Calculated properties

Crystal, Symmetry, Case, Theory, Remark, Average outward movement of the atoms coordinating the defect site [angstrom], Displacement d_max of the most displaced host atom [angstrom]
Co7Ni2, P-31m, "neutral Ni_Co defect (next to 6 Co and 6 Ni), 27-atom supercell", r2SCAN, -, 0.006, 0.007
Ti3Ir2NiInAl2, Amm2, "neutral Ti vacancy (site 1 of 2), 27-atom cell", r2SCAN, -, -0.025, 0.206
SnHf2MoS8, C2/m, "neutral Vac_S defect (next to 2 Hf and 1 Sn), 24-atom supercell", r2SCAN, -, 0.131, 0.393
MnGaAlO4, Cmcm, "neutral Vac_Al defect, 28-atom supercell", r2SCAN, not the ground state, 0.378, 0.423
VAu6Cu, Pmmm, "neutral antisite vanadium on the Cu sublattice, 32-atom supercell", r2SCAN, -, 0.017, 0.041
ordered Ge0.125Si0.875, P-4m2, "neutral Ge_Si defect (site 1 of 4), 64-atom supercell", r2SCAN, -, 0.034, 0.034
NiZn2Al6, P31m, "neutral Al vacancy (4-fold site), 27-atom cell", r2SCAN, -, -0.002, 0.365
K2PdS2, Cmc21, "neutral Vac_S defect (site 1 of 2), 30-atom supercell", HSE06, -, -0.015, 0.137
In2PBi, I-42d, "neutral Vac_P defect, 32-atom supercell", r2SCAN, -, -0.303, 0.304
AgIn, P6/mmm, "neutral In_Ag defect, 36-atom supercell", r2SCAN, -, 0.066, 0.124
FeRh2Pt, P4/mmm, "neutral Pt vacancy, 32-atom cell", r2SCAN, -, -0.047, 0.053
Pd4Sn, Fdd2, "neutral Vac_Pd defect (12-fold site), 30-atom supercell", r2SCAN, -, -0.045, 0.378
Fe2Pt, Fd-3m, "neutral Fe_Pt defect, 24-atom supercell", r2SCAN, -, -0.018, 0.041
Ga4NP3, Cm, "neutral Vac_P defect (site 4 of 6), 32-atom supercell", r2SCAN, -, -0.172, 0.538
TaNbRu4Co2, P4/mmm, "neutral Nb_Ta defect, 32-atom supercell", r2SCAN, -, 0.002, 0.004
MgLaCu2Ga2, C2/m, "neutral La_Cu defect, 24-atom supercell", r2SCAN, -, 0.082, 0.258